Calculated properties

a-Ga-Zn-O (cation ratio Ga:Zn = 1:2), O atom (bonded to 1 Ga and 3 Zn; 3.53 Å from the defect) at an O vacancy holding two H (charge +2; as one H on metal and a hydroxyl; the missing O was bonded to 1 Ga and 3 Zn; nearest metals Zn at 1.7 Å, Zn at 2.0 Å, Zn at 2.9 Å, Ga at 3.0 Å and Zn at 3.1 Å); r2SCAN meta-GGA (remark: such values missed their lab check; a learned potential made the glass; includes a lasting rearrangement of the glass; the sign means little, as η is near 1); ¹⁷O NMR quadrupolar coupling parameter C_Q 1.99 MHz; η (EFG) 0.98
dissociation of adsorbed SiHCl3 into SiCl3* and H* on the Ru/Si-terminated (110) surface of CsCl-type RuSi at an extra Si precoverage of 14.4 nm⁻², simulation cell of 0.97 nm² in the surface plane; RPBE//rev-vdW-DF2 (remark: the surface itself rearranges); reverse Ea relative to isolated adsorbed products 1.46 eV
amorphous multicomponent oxide with In, Ga and Zn cations in a mole ratio of 2:1:3, In atom (bonded to 6 O at 2.10 to 2.30 Å), melt-quench model no. 5, without defects; LAK on r²SCAN geometries (remark: such values missed their lab check, which had only other elements; a learned potential made the glass); C_Q(¹¹⁵In) -182 MHz
cubic Mo in Im-3m, no. 229, interstitial C paired with Mg substituting for Mo, supercell of 108 sites, pair distance 1.97 Å, 4 shared host neighbours, C with 5 neighbouring Mo; RPBE on rescaled r²SCAN geometries (remark: not checked against measurements; the interaction reaches far, so further shells and periodic images may matter); pair binding energy (positive when binding is favorable) 0.130 eV
third intermediate in the aqueous cleavage of the Si-N bond of SiF3-NHSiH3 (a cluster model of silicon nitride) by F⁻, 2 further explicit waters, etchant at 1 mol/L, associative path; at this point: adduct; B3LYP-D4/C-PCM; distance between the central Si and the leaving N 1.996 Å; Si–O bond distance (new bond) 1.751 Å; angle between the newly formed bond and the leaving-group bond 89 deg
cubic Zn4SeS3 in P-43m, no. 215, Sn(Se), alloy with ordered site occupancies; DD-RSH-CAM; shortest Sn–Zn separation, defect charge -1 2.51 Å; Sn off-site displacement, q = -1 0.01 Å; shortest Sn–Zn separation, defect charge -2 2.45 Å; Sn off-site displacement, q = -2 0.02 Å
Nb_Ta in a-Ta50N32O18, sample mean, one value per site; RPBE on r²SCAN geometries (remark: not checked against measurements; a learned potential made the glass; sites were chosen for an easy hop of the host's atom); E_bind to an adjacent Ta vacancy (> 0 for attraction) -0.10 eV; activation barrier for a jump into an adjacent vacant Ta site 1.34 eV; difference in vacancy-mediated diffusion activation energy from Ta self-diffusion, taken as barrier difference less vacancy binding energy 0.03 eV
tetragonal AlGaSb2 in P-4m2, no. 115, Mg(Ga), alloy with ordered site occupancies; DD-RSH-CAM + a hydrogenic model with r²SCAN's band mass (remark: spin-orbit coupling matters here, and is left out; this method missed its lab check); (0/−1) acceptor level above the valence band 0.02 eV; (0/−1) acceptor level below the conduction band 1.14 eV
α-quartz SiO2 in P3221, Zr on Si's site next to Zr on Si's site, charge +1, spin 1/2, about C1 symmetry, nucleus: Zr with 6 O at 1.90 to 2.83 Å, part of the defect, 2.17 Å from the atom with the most spin; r²SCAN on HSE06 geometries (remark: the isotropic part lacks core polarization; in a test radical the isotropic part was over 25% off the all-electron value); b(⁹¹Zr) (axial hf coupling, A∥ = a + 2b) -0.23 MHz
galena (PbS) in Fm-3m, no. 225, In(Pb), Δμi = 0 for all elements, relative to the elemental phases; r²SCAN+rVV10 with HSE06 band edges (remark: not checked against measurements); formation energy ΔEf with the Fermi level at the center of the bandgap 0.09 eV; most stable charge state with the Fermi level at midgap 1 e
ZrO2, orthorhombic Pbca, antipolar, V_O site fraction 1.56%, uncompensated, epitaxially matched to polar-phase (001) at -2% in-plane biaxial strain, oriented to minimize its own energy, Zr32O63 cell; DFT-LDA (remark: not checked against measurements); min(apc, bpc, cpc) 4.916 Å; median of the three pseudocubic lattice parameters 5.108 Å; largest of the three pseudocubic cell lengths 5.213 Å
Hf0.5Zr0.5O2, polar orthorhombic phase (Pca21), lattice-matched to the polar phase's (011) plane under +3% biaxial strain, own minimum-energy orientation, cation disorder from a single Hf16Zr16O64 SQS; DFT-LDA (remark: not checked against measurements); relative energy with respect to the ferroelectric Pca2_1 film 0.0 meV per formula unit
a-In-Ga-O (cation ratio In:Ga = 1:5), Ga atom (bonded to 4 O; 3.90 Å from the defect) at an O vacancy (charge 0; the missing O was bonded to 2 In and 2 Ga; nearest metals Ga at 1.0 Å, Ga at 2.2 Å, In at 2.2 Å, In at 2.8 Å and Ga at 3.2 Å); LAK on r²SCAN geometries (remark: such values missed their lab check; a learned potential made the glass; the sign means little, as η is near 1); ⁷¹Ga quadrupolar coupling constant C_Q -22.7 MHz
MFM capacitor at 0 V (ferroelectric: Pca21 HfO2 (001), both electrodes: Co-terminated CoSi2 (001)), 8 cation planes thick, fluorite-type CoSi2 strained to fit the film, abrupt single-domain model, polarization counted from cubic fluorite, polarized from bottom to top, with one O moved from the film's outermost layer into the electrode at the top interface, one per 52 Å², neutral cell; r²SCAN+rVV10 (remark: not checked against measurements; the electrode is strained by up to 5.6%); relaxed d_min(vac–O) 2.34 Å; relaxed d_min(vac–Hf) 1.91 Å; relaxed d_min(vac–Co) 1.67 Å; relaxed nearest-neighbour distance from the displaced O to Si 1.69 Å; relaxed nearest-neighbour distance from the displaced O to Co 1.86 Å
wurtzite GaN, Fe(Ga)–Ge(Ga) pair, charge +1, spin 5/2, about Cs symmetry, nucleus: Fe with 4 N at 1.95 to 2.01 Å, part of the defect and with the most spin; HSE06 hybrid DFT; Voronoi spin population of the atom 4.139 electrons; atomic s spin population ρs (PAW sphere) 0.018 electrons; p contribution to the site's PAW-sphere spin magnetisation 0.091 electrons; atomic d spin population ρd (PAW sphere) 3.937 electrons
N adatom on a freestanding GaS monolayer; r²SCAN+rVV10 (remark: the same atoms are lower as another defect; not checked against measurements); neutral defect formation energy referenced to N2 gas 3.48 eV